{"compound": "CO-precovered (3.0 nm⁻²), Si-terminated Mo3Si(110) with adsorbed SiH3SiH2SiH2", "system": "slab cell with a surface area of 1.35 nm²", "method": "rev-vdW-DF2", "remark": "this method missed its lab check on clean surfaces; an adsorbate has partly split", "ΔΔE_ads vs. clean surface (positive = weaker binding) [eV]": 0.07}
{"compound": "AlH(CH3)2* on Al/Sc-terminated Al3Sc(111) bearing 2.5 pre-adsorbed N,N′-dimethylacetamidinate (Me-amd) ligands per nm²", "system": "2.03 nm² cell, Me-amd: N,N'-dimethylacetamidinate", "method": "rev-vdW-DF2", "remark": "this method missed its lab check on clean surfaces; an adsorbed state may be short-lived; the clean surface's cell may differ in width", "ΔΔE_ads vs. clean surface (positive = weaker binding) [eV]": 0.00}
{"compound": "HI adsorbed on the I-precovered (4.9 nm⁻²), Al/Rh-terminated RhAl(110) surface", "system": "slab cell with a surface area of 1.01 nm²", "method": "RPBE//rev-vdW-DF2", "remark": "the same calculation in rev-vdW-DF2 missed its lab check on clean surfaces; an adsorbed state may be short-lived; it binds differently on the clean surface", "ΔΔE_ads vs. clean surface (positive = weaker binding) [eV]": 0.33}
{"compound": "adsorbed HI on Ru(0001) (cyclopentadienyl precoverage 1.9 nm⁻²)", "system": "slab cell with a surface area of 1.59 nm²", "method": "r2SCAN+rVV10//rev-vdW-DF2", "remark": "the same calculation in rev-vdW-DF2 missed its lab check on clean surfaces; an adsorbed state may be short-lived; the clean surface's cell may differ in width", "ΔΔE_ads vs. clean surface (positive = weaker binding) [eV]": 0.06}
{"compound": "SiH3SiH2 on Ni-terminated δ-Ni2Si(100) (b < a < c setting) with 2.9 PF3 nm⁻² preadsorbed", "system": "slab cell with a surface area of 1.05 nm²", "method": "rev-vdW-DF2", "remark": "this method missed its lab check on clean surfaces; the layer rearranges into a higher form than its reference, and a lower one may exist; a bond is so stretched that an adsorbate may be little more than its pieces", "ΔΔE_ads vs. clean surface (positive = weaker binding) [eV]": 0.29}
{"compound": "Zn(C2H5)2 adsorbed on Mo(110) precovered with 5.3 I per nm²", "system": "1.12 nm² cell", "method": "optB88-vdW//rev-vdW-DF2", "remark": "the same calculation in rev-vdW-DF2 missed its lab check on clean surfaces; an adsorbed state may be short-lived; it may split as it lands", "ΔΔE_ads vs. clean surface (positive = weaker binding) [eV]": 0.80}
{"compound": "SiH3SiH2 adsorbed on Ni/Si-terminated NiSi(111) precovered with 0.6 iPr-dad per nm²", "system": "1.54 nm² cell, iPr-dad: 1,4-diisopropyl-1,4-diazabutadiene", "method": "r2SCAN+rVV10//rev-vdW-DF2", "remark": "the same calculation in rev-vdW-DF2 missed its lab check on clean surfaces; the clean surface's cell may differ in width", "ΔΔE_ads vs. clean surface (positive = weaker binding) [eV]": -0.05}
{"compound": "(CH3)2NNH2 on Me-amd-precovered Rh(111) (2.5 Me-amd/nm²)", "system": "1.57 nm² cell, Me-amd: N,N'-dimethylacetamidinate", "method": "RPBE//rev-vdW-DF2", "remark": "the same calculation in rev-vdW-DF2 missed its lab check on clean surfaces; the clean surface's cell may differ in width", "ΔΔE_ads vs. clean surface (positive = weaker binding) [eV]": 1.42}
{"compound": "Si3H8 adsorbed on Si-terminated CoSi2(111) precovered with 4.0 cyclopentadienyl (Cp) per nm²", "system": "slab cell with a surface area of 1.49 nm²", "method": "RPBE//rev-vdW-DF2", "remark": "the same calculation in rev-vdW-DF2 missed its lab check on clean surfaces; the layer has a lower arrangement that the search missed; the clean surface's cell may differ in width", "ΔΔE_ads vs. clean surface (positive = weaker binding) [eV]": 0.01}
{"compound": "Si3H8 adsorbed on Si-terminated tetragonal MoSi2(112) precovered with 3.6 (Cp) per nm²", "system": "slab cell with a surface area of 1.65 nm²", "method": "optB88-vdW//rev-vdW-DF2", "remark": "the same calculation in rev-vdW-DF2 missed its lab check on clean surfaces; the search may have missed a lower arrangement of the layer; the clean surface's cell may differ in width", "ΔΔE_ads vs. clean surface (positive = weaker binding) [eV]": 0.07}
{"compound": "Al(C2H5)3 adsorbed on Al-terminated RuAl(100) precovered with 1.9 dmbd per nm²", "system": "1.61 nm² cell, dmbd: 2,3-dimethylbutadiene", "method": "rev-vdW-DF2", "remark": "this method missed its lab check on clean surfaces; the clean surface's cell may differ in width", "ΔΔE_ads vs. clean surface (positive = weaker binding) [eV]": 0.73}
{"compound": "Ti(CH3)Cl3 adsorbed on the N(CH3)2-precovered, Si-terminated C54-TiSi2(111) surface (3.7 N(CH3)2/nm²)", "system": "slab cell with a surface area of 1.36 nm²", "method": "rev-vdW-DF2", "remark": "this method missed its lab check on clean surfaces; an adsorbed state may be short-lived; it binds differently on the clean surface", "ΔΔE_ads vs. clean surface (positive = weaker binding) [eV]": 0.56}
{"compound": "SiH3SiHSiH3 adsorbed on the Si-terminated TaSi2(10-12) surface precovered with 11.8 Si atoms/nm²", "system": "slab cell with a surface area of 1.53 nm²", "method": "r2SCAN+rVV10//rev-vdW-DF2", "remark": "the same calculation in rev-vdW-DF2 missed its lab check on clean surfaces; an adsorbate has partly split; an adsorbed state may be short-lived", "ΔΔE_ads vs. clean surface (positive = weaker binding) [eV]": 0.27}
{"compound": "HCOOH adsorbed on the Ir(111) surface with 1.9 preadsorbed EtCp ligands per nm²", "system": "slab cell with a surface area of 1.61 nm²", "method": "r2SCAN+rVV10//rev-vdW-DF2", "remark": "the same calculation in rev-vdW-DF2 missed its lab check on clean surfaces; the clean surface's cell may differ in width; it binds differently on the clean surface", "ΔΔE_ads vs. clean surface (positive = weaker binding) [eV]": 0.26}
{"compound": "Si2H6 adsorbed on the Cl-precovered (8.5 nm⁻²), Co/Si-terminated CoSi(100) surface", "system": "slab cell with a surface area of 1.17 nm²", "method": "rev-vdW-DF2", "remark": "this method missed its lab check on clean surfaces; the surface itself rearranges; it may split as it lands; an adsorbed state may be short-lived; it binds differently on the clean surface", "ΔΔE_ads vs. clean surface (positive = weaker binding) [eV]": 1.96}
{"compound": "adsorbed Al(CH3)2 on the mixed Al/Ni-terminated (110) surface of NiAl with an ethylcyclopentadienyl (EtCp) precoverage of 3.0 per nm²", "system": "slab cell with a surface area of 1.64 nm²", "method": "rev-vdW-DF2", "remark": "this method missed its lab check on clean surfaces; the clean surface's cell may differ in width", "ΔΔE_ads vs. clean surface (positive = weaker binding) [eV]": 0.74}
{"compound": "N(CH3)2-precovered (3.9 nm⁻²), Si-terminated NbSi2(10-12) with adsorbed SiH3CH3", "system": "slab cell with a surface area of 1.53 nm²", "method": "r2SCAN+rVV10//rev-vdW-DF2", "remark": "the same calculation in rev-vdW-DF2 missed its lab check on clean surfaces; an adsorbed state may be short-lived; it binds differently on the clean surface", "ΔΔE_ads vs. clean surface (positive = weaker binding) [eV]": 0.60}